Sc6B8NF (R3m) by r2SCAN => volume 10.8 Å³/atom
Tl2Ge7S8 (P2_1/c, No. 14) by vdW-DF3-opt2 => volume 22.8 Å³/atom
Ge2WO6 (Cmmm, No. 65) by r2SCAN+rVV10 => volume 10.0 Å³/atom
YCu8 (R-3m, No. 166) by r2SCAN => volume 13.5 Å³/atom
NaLa4GaS8 (I-4) by r2SCAN+rVV10 => volume 23.9 Å³/atom
La4Zn2TaVO12 (P-1, No. 2) by r2SCAN => volume 12.7 Å³/atom
Ca4AlSi3 (Imm2, No. 44) by PBEsol => volume 24.1 Å³/atom
Fe2VAl (R3m, No. 160) by r2SCAN => volume 11.3 Å³/atom
HfTaN3 (Pnma, No. 62) by r2SCAN => volume 10.5 Å³/atom
SrCaN (P3m1) by vdW-DF-cx => volume 25.8 Å³/atom
Ba2MgMoO6 (Fm-3m) by r2SCAN+rVV10 => volume 13.1 Å³/atom
Mo5N3 (P6_3/mmc, No. 194) by r2SCAN => volume 11.5 Å³/atom
AlHf6TiN10 (Cm, No. 8) by r2SCAN => volume 11.8 Å³/atom
Pt6In (P6_3/m, No. 176) by r2SCAN => volume 15.9 Å³/atom
PaOF3 (R-3c) by r2SCAN+rVV10 => volume 12.4 Å³/atom
MgNi2 (P6_3/mmc, No. 194) by r2SCAN => volume 12.8 Å³/atom